Calculated properties

With hybrid DFT (HSE06), we obtain for L12 TiAl3 (Pm-3m) (+1% biaxial strain in the (001) plane, other dimensions held) a min. optical phonon freq. at Γ (imag. as negative) of 257.2 1/cm.
With hybrid DFT (HSE06), we obtain for trigonal CdSe (cadmium selenide) (#152) (remark: doubtful) a min. optical phonon freq. at Γ (imag. as negative) of 13.20 1/cm.
Calculations on TaB2F8 (C2/m) with r2SCAN+rVV10 yield a min. optical phonon freq. at Γ (imag. as negative) of 55.62 1/cm.
Calculations on hexagonal Y-Pd-Al compound YPd2Al3 (#191) (+3% equibiaxial strain in (10-10), other strain components zero) with DFT (r2SCAN) yield a min. optical phonon freq. at Γ (imag. as negative) of 108.1 1/cm.
With DFT (r2SCAN), we obtain for tetragonal V-W-Mo compound VW2Mo5 (#139) a min. optical phonon freq. at Γ (imag. as negative) of 143.2 1/cm.
Calculations on tetragonal Ni-Cu compound NiCu8 (#139) with PET-OMat-S (machine-learned potential) yield a min. optical phonon freq. at Γ (imag. as negative) of 146.9 1/cm.
Calculations on hexagonal CdWN2 (cadmium tungsten nitride) (#186) with DFT-PBEsol yield a min. optical phonon freq. at Γ (imag. as negative) of 32.33 1/cm.
With BLYP, we obtain for β1-Cu3Al (+0.75% strain applied along the [111] axis) a min. optical phonon freq. at Γ (imag. as negative) of 127.2 1/cm.